optB88-vdW//rev-vdW-DF2 predicts that the reaction Co(tmeda)Cl2* + O* → Co(CH3N(CH3)CH2CHN(CH3)CH3)Cl2* + OH* on Co(0001) (tmeda: tetramethylethylenediamine) (remark: this method puts whole depositions too far uphill; a bond is so stretched that an adsorbate may be little more than its pieces) has a ΔrE for separately adsorbed species of 1.21 eV. HISS predicts that S on O's site next to Zr on Si's site in alpha-quartz SiO2 [P3221] (net spin 1 μB at charge -1 and 0 μB at charge -2) (remark: it has rearranged away from the named sites; a lower electronic state was found; such values missed their lab check) has an energy released on relaxing charge state -1 from the equilibrium geometry of charge state -2 to its own of 2.52 eV and an energy released on relaxing charge state -2 from the equilibrium geometry of charge state -1 to its own of 2.43 eV. ωB97M-V/SMD//B3LYP-D4 gives the Si-Si bond of the silicon cluster model SiH3-SiH3 undergoing oxidation by Br2 in aqueous solution (3 further explicit waters, etchant at 1 mol/L, one-step oxidation) (remark: this method missed its lab check) a gas-phase electronic energy component of the Gibbs free energy of activation at 25 °C of 46.8 kJ/mol, an implicit solvation term in ΔG‡ (25 °C) of -0.4 kJ/mol, a zero-point vibrational energy (ZPVE) contribution to the Gibbs energy of activation at 25 °C of 1.2 kJ/mol, a thermal correction to ΔH‡ at 25 °C (ZPE not included) of 2.3 kJ/mol and an entropic component of the activation free energy (−TΔS, 25 °C) of 41.0 kJ/mol. DD-PBE0 on HSE06 geometries predicts that a F–Mg defect pair (FN–MgGa) in GaN (gallium nitride) (charge 0, spin 1/2, about C1 symmetry, nucleus: N with 4 Ga at 1.94 to 1.95 Å, 1.95 Å from the atom with the most spin) (remark: this charge is never the stable one) has a ¹⁴N isotropic hyperfine coupling constant of 26.7 MHz, a dipolar hyperfine coupling T of ¹⁴N (A∥ = A_iso + 2T) of 2.92 MHz, a quadrupolar coupling constant CQ for nitrogen-14 of -0.21 MHz and a net spin within the atom's Voronoi cell of 0.065 electrons. HSE06 predicts that a Fe interstitial (Fe_i) in corundum (alumina) (net spin 3 μB at charge +1 and 2 μB at charge 0) (remark: such values missed their lab check) has an energy released on relaxing charge state +1 from the equilibrium geometry of charge state 0 to its own of 1.25 eV, a S (q = +1, from the q = 0 geometry) of 15, an effective phonon energy ħΩ in charge state +1, along the +1/0 configuration coordinate of 75 meV, an energy released on relaxing charge state 0 from the equilibrium geometry of charge state +1 to its own of 1.22 eV, a S (q = 0, from the q = +1 geometry) of 15 and an effective phonon energy ħΩ in charge state 0, along the +1/0 configuration coordinate of 74 meV. LAK on r2SCAN geometries gives an O atom (bonded to 3 Ga at 1.88 to 1.97 Å) in a-InGaO (In:Ga = 1:5) (defect-free, quenched sample 4) (remark: such values missed their lab check; a learned potential made the glass) a nuclear quadrupole coupling constant C_Q of ¹⁷O of 4.55 MHz. RPBE predicts that diffusion of the pair of substitutional Ti and a vacancy on Si sites along the coincidence interface of tetragonal MoSi2(110) with Ti-terminated TiN(111) (matched at 4:9 surface cells, rotated by 0.1°, TiN strained by 0.9% and 0.6%) (remark: the same calculation in r2SCAN missed its lab check; an idealized interface) has an Em along [-111] of 2.01 eV, an Ea for in-plane migration perpendicular to [-111] of 2.01 eV, a lowest activation energy for migration along the boundary minus that in the bulk of 0.97 eV and a migration barrier in the easiest direction minus the bulk's, plus the segregation energy of 0.20 eV. DD-r2SCAN gives a Si–vacancy defect pair (SiAl–VN) in AlN (aluminum nitride) (net spin 0 μB at charge -2 and 1 μB at charge -3) (remark: one charge is never the lowest (negative U); one vibration describes it poorly; such barriers missed their lab check, and real ones can be far lower) a ΔEb for electron capture, q = -2 (classical, from potential energy curves along the configuration coordinate) of 0.00 eV and a Marcus barrier for electron capture in charge state -2 of 0.00 eV. BEEF-vdW on rev-vdW-DF2 geometries gives an ordered monolayer of C6H6O (R-OH → RO* + H*, R = phenyl, H* on a surface anion) on bare rutile TiO2(110) (5.23 molecules per nm², 2 per cell) (remark: not checked against measurements; sensitive to the slab's thickness; not every molecule is bonded to the surface; protons moved, so the layer isn't quite the equation's product) an energy of reaction per attached molecule starting from the unfunctionalised substrate and the gas (negative if downhill) of -0.75 eV. BEEF-vdW on rev-vdW-DF2 geometries predicts that an ordered monolayer of the thiol C7H8S (R-SH → RS* + ½ H2, R = benzyl) on pristine Pt(111) (3.75 molecules per nm², 1 per cell) (remark: this kind of calculation missed its lab check; such changes were mostly too negative) has a work function shift relative to the uncoated surface of -1.88 eV. RPBE on r2SCAN geometries predicts that vacancy-mediated Sc diffusion in MoP (molybdenum phosphide) [#187] (on Mo's site, paired with a vacancy of Mo) (remark: not checked against measurements; a structure wasn't relaxed in its final electronic state; activation energies built on it missed their lab check) has an activation energy for migration within the (001) plane of 3.81 eV, an upper bound on the barrier to 3D long-range migration, Em of 5.10 eV and an energy of the highest solute–vacancy exchange transition state above the lowest-energy solute–vacancy pair of 2.00 eV. PBEsol predicts that randomly placed Ru atoms on W sites in W [Im-3m] (6.0 per 100 lattice sites) has a mass per unit volume of 19.3 g cm⁻³ and a volume dilatation referred to a perfect lattice of as many sites (uncertain by no less than 0.5 percentage points) of -0.7 %. HSE06-D3(BJ)//r2SCAN+rVV10 predicts that the etch step (*N)2Si(OH)2 + H2O(g) → (*N)Si(OH)3 + *NH (H2O breaking the Si-N back bond, with a neighbouring group of the surface as the proton's relay; once the site has reacted with 1 H2O) on amorphous Si3N4 surface terminated with 4.3 NH2 and 4.3 NH per nm² (at the Si that starts bonded to O at 1.65, O at 1.66, N at 1.74 and N at 1.74 Å, whose 1.74 Å bond breaks, 1.16 nm² cell) (remark: its edge-sharing tetrahedra may be unusually reactive; one patch of a glass that a learned potential made; one site of one small amorphous model; the surface is metastable, as it has a lower form) has a calculated Eg of the thin slab with adsorbed products, surface states included of 4.45 eV. BEEF-vdW on rescaled rev-vdW-DF2 geometries predicts that silicon ingress at the (110) face of rhodium (1.6 Si atoms/nm², from its most stable site on the surface to that 2.15 to 4.3 Å deep) (remark: not checked against measurements; a whole plane shifted sideways, so it may depend on the slab's size; the saddle leads to a state with a displaced host atom) has a ZPE-uncorrected overall barrier of 3.50 eV. HSE06 on r2SCAN geometries gives a hydroxyl's H at interstitial H (charge -1; with two electrons trapped on metals) in amorphous mixed oxide of indium, gallium and zinc in the atomic proportions 2:3:1 (remark: such values missed their lab check, which had only other elements; a learned potential made the glass; some sites may ionize in a larger cell; some sites aren't minima in HSE06; some sites include a lasting rearrangement of the glass; most sites are probably less stable than at charge +1) a mean magnitude of the ²H quadrupolar coupling constant C_Q over 34 sites of 0.224 MHz, a smallest ²H NMR quadrupolar coupling magnitude C_Q in a set of 34 sites of 0.114 MHz, a maximum magnitude of the ²H quadrupolar coupling constant C_Q over 34 sites of 0.296 MHz, a 1σ variation over 34 sites in the unsigned ²H NMR quadrupolar coupling C_Q of 0.050 MHz, a mean magnitude of the nuclear quadrupole coupling constant C_Q of ²H over the 3 sites whose O is bonded to 2 Ga of 0.227 MHz and a ²H quadrupole coupling e²qQ/h (C_Q), average magnitude over the 6 sites with the H-bearing O bonded to 2 In and 1 Ga of 0.227 MHz. r2SCAN+rVV10//rev-vdW-DF2 gives the reaction Ru(CH2CHCH2)2(cod)* → Ru(cyclo[CCH2CH2CHCHCH2CH2CH])(CH2CHCH2)2* + H* on Ru(0001) precovered with 7.5 CO per nm² (1.59 nm² cell, cod: 1,5-cyclooctadiene) (remark: the same calculation in rev-vdW-DF2 missed its lab check on clean surfaces' barriers; the barrier may be too high, as the path starts above the reactants' lowest state) an activation energy (Ea) relative to the adsorbed reactant state of 1.66 eV.